According to DFT-r2SCAN, Ag24InSn7 in Imm2 has a B0 of 90 GPa.